DFT results

Formula & Symmetry & Theory & Result \\
\hline
NpLi$_{5}$Se$_{5}$ & C2/m, monoclinic & DFT (r2SCAN) & electron mass (at 23° from the normal to the ab plane) 0.77 m_e; electron mass (along b) 3.0 m_e; electron mass (at 2° from [10−1]) 12 m_e \\
VScLiO$_{4}$ & Imma, orthorhombic & r²SCAN+U & formation energy -3.0 eV/atom \\
InBaGeF & P4/nmm, tetragonal & r²SCAN+rVV10 & electrons per atom (filled shells, Ge 4s) 1.6; band centre from the Fermi level (filled shells, Ge 4s) -7.72 eV; electrons per atom (filled shells, Ge 4p) 3.1; band centre from the Fermi level (filled shells, Ge 4p) -2.17 eV; electrons per atom (filled shells, F 2p) 5.7; band centre from the Fermi level (filled shells, F 2p) -6.09 eV \\
CuRe$_{2}$N$_{4}$H$_{12}$O$_{8}$ & P$\bar{1}$, triclinic & r²SCAN+U+rVV10 & electrons per atom (filled shells, N 2p) 4.3; band centre from the valence band top (filled shells, N 2p) -5.62 eV; electrons per atom (filled shells, H 1s) 0.4; band centre from the valence band top (filled shells, H 1s) -6.94 eV \\
C$_{36}$H$_{34}$CoN$_{2}$O$_{6}$ & P$\bar{1}$, triclinic & r²SCAN+rVV10 & net magnetic moment 0.0 μB/atom \\
tristrontium tungstate & R$\bar{3}$, rhombohedral & r²SCAN shifted to the HSE06 gap & refractive index at long wavelengths 1.92; electronic permittivity 3.70; refractive index at 589 nm 1.97; birefringence at long wavelengths 0.021; birefringence at 589 nm 0.022; Abbe number 28 \\
MgCr$_{2}$O$_{10}$P$_{2}$ & Fddd, orthorhombic & r²SCAN+U & mean Bader basin volume (Mg) 5.8 Å³; mean Bader basin volume (Cr) 7.0 Å³; mean Bader basin volume (P) 2.7 Å³; mean Bader basin volume (O) 12.9 Å³ \\
MnCoS$_{2}$ & P$\bar{4}$m2, tetragonal & r²SCAN+rVV10 & volume 19 Å³/atom \\